- S2 Se2 Sn1 Te2 W2, isolated sheet: HSEsol theoretical bandgap 0.0 eV
- H2 Hf1 Se1 [R3m]: r²SCAN lattice parameter a 3.475 angstrom, unit-cell parameter c 13.73 angstrom
- Co2 Si1 Zn1 [Cmmm]: TM density of states within about 0.4 eV of the Fermi energy 0.508 states/eV per atom
- Ir1 Nb8 (1 0 0) surface [I4/mmm], 9.7-Å-thick slab: vdW-DF2 (remark: doubtful: it includes the strain energy of another functional's geometry) surface energy γ 2.5 J/m^2
- HfZr5Ga2O2 [Amm2]: SevenNet-l3i5 (machine-learned potential) formation energy from the elements -1.3 eV per atom
- Al3 Co1 Ni3 Pt1 [P4mm], neutral cobalt vacancy, supercell size: 32 atoms: r²SCAN+rVV10 density of states within about 0.4 eV of the Fermi energy 0.677 states/eV per atom
- Fe3 Ir1 [R-3m]: GGA-PBEsol density of states within about 0.4 eV of the Fermi energy 0.871 states/eV per atom, spin polarisation of the electronic states near the Fermi level -2.20 %, maximum site-projected spin moment 2.661 μ_B
- Hf5 S7 Se3 [Cm], isolated sheet, 2 monolayers: HISS (remark: doubtful) me* 0.43 m₀
- B1 Cl12 Sc7 [R-3], hafnium-on-scandium substitution (next to 6 Cl), substituted fraction x = 1/14: GGA-PBEsol energy of substitution 1.9 eV
- BaVS3 (barium vanadium sulfide), thin film exposing the (110) face, approximately 11 Å thick, with Te on the outermost S sites: vdW-DF-cx density of states within about 0.2 eV of the Fermi energy 0.606 states/eV per atom, spin polarisation of the electronic states near the Fermi level 71.36 %, maximum site-projected spin moment 0.544 μ_B
- Cd6 S1 Se2 Te3 [Cm], magnesium-on-cadmium substitution (site 5 of 6), substituted fraction x = 1/18: GGA-PBEsol theoretical largest eigenvalue gap in the neighborhood of the Fermi level 0.395 eV, theoretical gap between the highest occupied and lowest unoccupied levels 0.395 eV
- AgSnBi [I4mm], (100) surface, 8.4 Å film: HSE work function 4.1 eV
- Ag8 Y3 (0 0 1) surface [C2/m], 10.9-Å-thick slab: MACE-MPA-0 (machine-learned potential) surface energy γ 1.0 J/m^2
- N1 O2 Zr5, thin film exposing the (110) face, thickness ≈ 10 Å, indices referred to the ordered cell: vdW-DF3-opt1 work function 3.3 eV
- In1 Nb2 Rh2 [I4/mmm]: HSE (remark: doubtful: it relaxed to a cell whose proportions differ from the given one's by over 8%) density of states within about 0.4 eV of the Fermi energy 0.473 states/eV per atom
- C2 Hf2 N3 Ti3 [R-3m], neutral hydrogen interstitial, supercell size: 40 atoms, reference: pure elements: HSE (remark: doubtful: it includes the strain energy of another functional's geometry) defect formation enthalpy ΔHf 1.7 eV
- Nb5 O2 [I4/mmm]: HSE06+D3(BJ) theoretical bandgap 0.0 eV
- IrPdNi2Si2 [P4mm], neutral Pd-on-Ni antisite, 24-atom cell: BLYP density of states within about 0.4 eV of the Fermi energy 0.368 states/eV per atom
- Al3 In5 Sb8 [Cm], neutral indium vacancy (site 1 of 5), supercell size: 48 atoms: r²SCAN (remark: doubtful: the moment doesn't fit the electron count, so bands are partly filled on this k-mesh) theoretical gap between the highest occupied and lowest unoccupied levels 0.000 eV
- Fe1 Zn1 (1 1 0) surface [P4/mmm], 7.1-Å-thick slab: GGA-PBEsol density of states within about 0.2 eV of the Fermi energy 0.481 states/eV per atom, spin polarisation of the electronic states near the Fermi level -37.95 %, maximum site-projected spin moment 2.484 μ_B
- Co1 Mn1 Rh1 Ti1 (1 1 0) surface [F-43m], 6.3-Å-thick slab: AM05 surface energy γ 2.4 J/m^2
- Ag2 Mg1 Se4 Si1 [I-42m]: optB88-vdW elastic constant C13 47.97 GPa, elastic constant C33 70.68 GPa, elastic constant C44 13.47 GPa, νH 0.398
- Br3 Cl1 H8 La4 [Pm]: vdW-DF-cx (remark: doubtful: it includes the strain energy of another functional's geometry) formation energy from the elements -1.3 eV per atom
- Al1 B3 Ga2 N6 [P31m]: LDA me* 0.59 m₀